Calculated properties

Formula; Functional; Remark; ΔE (vs. Pca21 phase) [meV per atom]
baddeleyite-type hafnium(IV) oxide; DFT-PBE; doubtful: it includes the strain energy of another functional's geometry; -23.65